Simulation summary

MgHg2S3 (P-3m1, No. 164)
functional: LAK
remark: doubtful: the average over energy may be far from the value at the Fermi level itself, and can even change the other way
density of states N(E) averaged over approximately E_F ± 0.2 eV: 0.208 states/eV per atom

Pd3In (Pm-3m, No. 221), +3.6% isotropic strain within the (110) plane
functional: GW (G₀W₀@PBEsol)
density of states N(E) averaged over approximately E_F ± 0.2 eV: 0.885 states/eV per atom
avg. Fermi velocity v_F: 3.373 10⁵ m/s

NbIr8 (I4/mmm, No. 139)
functional: WC
density of states N(E) averaged over approximately E_F ± 0.2 eV: 0.875 states/eV per atom

CoPt2Ni5 (I4/mmm, No. 139)
functional: OFR2
density of states N(E) averaged over approximately E_F ± 0.2 eV: 1.135 states/eV per atom
spin polarization near the Fermi level: -65.31 %
largest single-site spin moment (m_max): 1.951 Bohr magnetons

Ti3TaIn2C2 (P3m1, No. 156)
functional: SCAN
density of states N(E) averaged over approximately E_F ± 0.2 eV: 0.355 states/eV per atom

NiCu2Sn4 (R-3m, No. 166)
functional: DFT (PBEsol)
density of states N(E) averaged over approximately E_F ± 0.2 eV: 0.395 states/eV per atom

Ga2B2N3As (R3m, No. 160), lattice parameters set to Ga2B2N3P values
functional: DFT (PBEsol)
density of states N(E) averaged over approximately E_F ± 0.2 eV: 0.039 states/eV per atom

Y3Pt2Ni3 (P-62m, No. 189), lattice parameters set to Y3Pt2Au3 values
functional: BEEF-vdW
density of states N(E) averaged over approximately E_F ± 0.2 eV: 0.807 states/eV per atom

NbMoSi2C4 (P3m1, No. 156)
functional: HSE06 hybrid DFT
density of states N(E) averaged over approximately E_F ± 0.2 eV: 0.322 states/eV per atom

Ag (Fm-3m)
functional: r²SCAN+D3(BJ)
density of states N(E) averaged over approximately E_F ± 0.2 eV: 0.258 states/eV per atom
avg. Fermi velocity v_F: 14.71 10⁵ m/s

CaY2Pt3 (P4/mmm), on the lattice of CaSc2Pt3
functional: N12
density of states N(E) averaged over approximately E_F ± 0.2 eV: 0.438 states/eV per atom

Zr2Al3 (Fdd2, No. 43)
functional: DFT-LDA
density of states N(E) averaged over approximately E_F ± 0.2 eV: 0.592 states/eV per atom

Ni2Ir4GaAl (P4/mmm)
functional: HSE06 hybrid DFT
density of states N(E) averaged over approximately E_F ± 0.2 eV: 0.183 states/eV per atom
spin polarization near the Fermi level: 9.52 %
largest single-site spin moment (m_max): 1.408 Bohr magnetons

AgPtCuAl5 (P4mm), on the lattice of CoPtCuAl5
functional: SCAN
density of states N(E) averaged over approximately E_F ± 0.2 eV: 0.320 states/eV per atom

SrIr2P2 (I4/mmm, No. 139)
functional: r2SCAN meta-GGA
density of states N(E) averaged over approximately E_F ± 0.2 eV: 0.376 states/eV per atom

ZnIn5 (Cmmm, No. 65)
functional: DFT (PBEsol)
density of states N(E) averaged over approximately E_F ± 0.2 eV: 0.433 states/eV per atom

Ti4Ru (R-3m, No. 166)
functional: SCAN
density of states N(E) averaged over approximately E_F ± 0.2 eV: 0.912 states/eV per atom

ZnAsP (P3m1, No. 156), lattice parameters set to ZnSbP values
functional: DFT-LDA
density of states N(E) averaged over approximately E_F ± 0.2 eV: 0.352 states/eV per atom
avg. Fermi velocity v_F: 7.840 10⁵ m/s

Sn5SiC4 (R3m), at 8 GPa
functional: DFT-LDA
remark: doubtful: the k-mesh, or the interpolation on it, may be too coarse
density of states N(E) averaged over approximately E_F ± 0.2 eV: 0.318 states/eV per atom

Heusler FeCo2Ga, P = 4.5 GPa
functional: BEEF-vdW
density of states N(E) averaged over approximately E_F ± 0.2 eV: 0.266 states/eV per atom
avg. Fermi velocity v_F: 6.283 10⁵ m/s
spin polarization near the Fermi level: 58.39 %
largest single-site spin moment (m_max): 2.759 Bohr magnetons

Pd3Ir (P63/mmc)
functional: r²SCAN-L
density of states N(E) averaged over approximately E_F ± 0.2 eV: 1.843 states/eV per atom

Rh7Ag (Fm-3m, No. 225), -1.2% isotropic strain within the (001) plane
functional: r2SCAN meta-GGA
density of states N(E) averaged over approximately E_F ± 0.2 eV: 1.434 states/eV per atom
strain energy E_s: 4.533 meV atom⁻¹
mean in-plane stress (negative in compression): -4.390 GPa

HfNi6Sb (P4/mmm)
functional: DFT (PBEsol)
density of states N(E) averaged over approximately E_F ± 0.2 eV: 0.474 states/eV per atom

CaIn2 (P63/mmc, No. 194)
functional: DFT (PBEsol)
density of states N(E) averaged over approximately E_F ± 0.2 eV: 0.170 states/eV per atom

Y3FeMg5 (P-62m)
functional: DFT (PBEsol)
remark: not the ground state
density of states N(E) averaged over approximately E_F ± 0.2 eV: 1.222 states/eV per atom
spin polarization near the Fermi level: -18.73 %
largest single-site spin moment (m_max): 2.187 Bohr magnetons
MCA energy (positive for easy-axis anisotropy): 0.051 meV atom⁻¹
magnetocrystalline anisotropy constant K (K > 0 for an easy axis): 0.342 MJ/m³
orbital part of the moment on the most strongly magnetic element: 0.139 Bohr magnetons

cadmium tin arsenide (Cm, No. 8), lattice parameters set to HgSnAs2 values
functional: DFT (PBEsol)
remark: doubtful: it relaxed to a cell whose proportions differ from the given one's by over 8%
density of states N(E) averaged over approximately E_F ± 0.2 eV: 0.189 states/eV per atom
avg. Fermi velocity v_F: 3.746 10⁵ m/s

tetragonal dimolybdenum boride (I4/mcm, No. 140), +1% (001) biaxial strain, out-of-plane dimension fixed
functional: DFT (PBEsol)
density of states N(E) averaged over approximately E_F ± 0.2 eV: 0.721 states/eV per atom
strain energy E_s: 5.143 meV atom⁻¹
mean in-plane stress (negative in compression): 6.782 GPa

ZnBi2 (P-3m1, No. 164), [1-100]–[0001] shear strain: +3.6%
functional: TPSS
remark: doubtful: the cells may differ in a second way, such as a distortion that only some of them made, so their differences needn't come from the stated change
density of states N(E) averaged over approximately E_F ± 0.2 eV: 0.411 states/eV per atom

ZrMoCN (R3m), at 6 GPa
functional: rSCAN
density of states N(E) averaged over approximately E_F ± 0.2 eV: 0.356 states/eV per atom
avg. Fermi velocity v_F: 5.167 10⁵ m/s

VFe8 (I4/mmm, No. 139), -1.5% isotropic strain within the (001) plane
functional: r2SCAN meta-GGA
remark: doubtful
density of states N(E) averaged over approximately E_F ± 0.2 eV: 0.437 states/eV per atom
spin polarization near the Fermi level: -16.77 %
largest single-site spin moment (m_max): 2.470 Bohr magnetons

Ta2Mo5Co (Pmmm, No. 47), lattice parameters set to W2Mo5Co values
functional: DFT (PBEsol)
density of states N(E) averaged over approximately E_F ± 0.2 eV: 0.643 states/eV per atom
spin polarization near the Fermi level: -6.58 %
largest single-site spin moment (m_max): 1.134 Bohr magnetons

CrRh3 (Pm-3m)
functional: DFT (PBEsol)
density of states N(E) averaged over approximately E_F ± 0.2 eV: 0.908 states/eV per atom
avg. Fermi velocity v_F: 4.959 10⁵ m/s
spin polarization near the Fermi level: 39.12 %
largest single-site spin moment (m_max): 1.673 Bohr magnetons